Compound, Symmetry, Case, Functional, Remark, Surface energy σ [J/m^2]
(010)-oriented Ir2Rh3 surface, P21/m, 3.8 Å slab, HSE06, doubtful: it includes the strain energy of another functional's geometry, 2.9
HfTiPd4Al2, P-6m2, "(11-20) surface, 10.6 Å film", vdW-DF3-opt1, doubtful: it includes the strain energy of another functional's geometry, 2.0
(11-20)-oriented MgPb2S2Se surface, P3m1, 4.1 Å slab, r²SCAN, -, 0.2
(10-11)-oriented Fe2Co3 surface, R-3m, 4.2 Å slab, LDA, not the ground state; doubtful: it includes the strain energy of another functional's geometry, 3.5
(010)-oriented Ta2Pd surface, Fmmm, 12.8 Å slab, rev-vdW-DF2, doubtful: it includes the strain energy of another functional's geometry, 2.6
(110)-oriented Ga2GeBi surface, I-42d, 4.2 Å slab, r²SCAN, -, 0.5
(10-10)-oriented NaLuO2 surface, R-3m, 3.8 Å slab, PBEsol, -, 1.4
(100)-oriented CrAl4 surface, I4/m, 9.7 Å slab, SevenNet-l3i5 (machine-learned potential), -, 1.4